First-principles data

We ran r2SCAN+rVV10 on SiMe3(NMe2) adsorbed on amorphous HfO2 with 6.7 OH per nm² (coverage 0.84 per nm², intact) (remark: one small patch, and a learned potential made the glass) and found that its shortest bond from adsorbate N to surface Hf is 2.67 Å, its largest change in Si-N bond length on adsorption is 0.071 Å, its largest change in C-N bond length on adsorption is 0.028 Å and its largest change in Si-C bond length on adsorption is -0.012 Å.